Calculated properties

Crystal  Case  Functional  Remark  Result
non-crystalline In–Ga–Zn oxide with [In]:[Ga]:[Zn] = 2:1:3  O atom (bonded to 1 Ga and 3 Zn; 3.08 Å from the defect) at interstitial H (charge +1; as a hydroxyl; nearest metals Zn at 2.3 Å, Zn at 2.5 Å, Zn at 2.5 Å, Zn at 2.6 Å and Ga at 2.8 Å)  DFT (r2SCAN)  such values missed their lab check; a learned potential made the glass  quadrupole coupling C_Q of ¹⁷O 2.69 MHz; field-gradient asymmetry η 0.46
C diffusion along the coincidence interface of Ru(0001) with Ti-terminated TiN(111)  matched at 16:13 surface cells, rotated by 13.9°, TiN strained by 0.3% and 0.3%  RPBE  the same calculation in r2SCAN missed its lab check; an idealized interface  activation energy including any defect formation (along [2-1-10]) 2.34 eV; activation energy including any defect formation (along [01-10]) 2.34 eV; activation energy in the easiest direction minus the bulk's 0.95 eV; activation energy in the easiest direction minus the bulk's, plus the segregation energy -0.87 eV